Computed values

HfPtSe3Te (space group Pm), sheet, 2 layers by r2SCAN+rVV10 → energy of cleavage 0.33 J/m²
GaS (space group R-3m), 2D slab, 3L by PBE+D3(BJ) → energy of cleavage 0.29 J/m²
rucklidgeite (PbBi2Te4), 2D slab, number of layers: 1 by optB88-vdW → energy of cleavage 0.37 J/m²
InGa5Te6 (space group Cm), sheet, 1 layer by r2SCAN+D3(BJ) → energy of cleavage 0.25 J/m²
InTe (space group R3m), 2D slab, number of layers: 1 by r2SCAN+D3(BJ) (remark: doubtful: it includes the strain energy of another functional's geometry) → energy of cleavage 0.22 J/m²
In3Se2S (space group Cm), 2D slab, 2L by PBE+D3(BJ) → energy of cleavage 0.32 J/m²
GeCr2SiTe6 (space group R3), 2D slab, 2L by DFT (LDA) → energy of cleavage 0.20 J/m²
Ga2TeSe (space group P3m1), 2D slab, number of layers: 1 by DFT (LDA) → energy of cleavage 0.16 J/m²
Hf2ZrS6 (space group R-3), 2D slab, 2L by DFT (LDA) → energy of cleavage 0.30 J/m²
NbSe2 (space group P63/mmc), sheet, 2 layers by PBE+D3(BJ) → energy of cleavage 0.67 J/m²
GeSb2STe3 (space group R3m), 2D slab, 2L by DFT (LDA) → energy of cleavage 0.46 J/m²
tetragonal Bi2Pd, 2D slab, number of layers: 1 by PBE+D3(BJ) → energy of cleavage 1.05 J/m²
BiSbSeTe2 (space group C2/m), 2D slab, number of layers: 1 by PBE+D3 → energy of cleavage 0.35 J/m²
WSeTe (space group P-3m1), 2D slab, 2L by PBE+D3(BJ) → energy of cleavage 0.63 J/m²
SnBiSbTe4 (space group C2/m), 2D slab, 2L by r2SCAN+rVV10 → energy of cleavage 0.30 J/m²
PbSnO2 (space group P4mm), 2D slab, number of layers: 1 by DFT (LDA) → energy of cleavage 0.50 J/m²
MoSeTe (space group Pmn21), 2D slab, 4L by rVV10 → energy of cleavage 0.41 J/m²
TaMoS4 (space group C2/m), 2D slab, number of layers: 1 by r2SCAN+D3(BJ) → energy of cleavage 0.47 J/m²
GeS2 (space group P42/nmc), 2D slab, 2L by PBE+D3(BJ) → energy of cleavage 0.32 J/m²
Sb6SSe2Te6 (space group Cm), 2D slab, number of layers: 1 by SevenNet-l3i5+D3(BJ) (machine-learned potential) → energy of cleavage 0.45 J/m²
AlCl3 (space group C2/m), 2D slab, 4L by PET-OMAD-S+D3(BJ) (machine-learned potential) → energy of cleavage 0.26 J/m²
Hg2GeO4 (space group Fddd), 2D slab, number of layers: 1 by PBE+D3(BJ) → energy of cleavage 0.85 J/m²
In4Te2SeS (space group Cm), sheet, 2 layers by PBE+D3(BJ) → energy of cleavage 0.33 J/m²
BiSb5Te9 (space group Cm), 2D slab, 2L by PBE+D3(BJ) → energy of cleavage 0.46 J/m²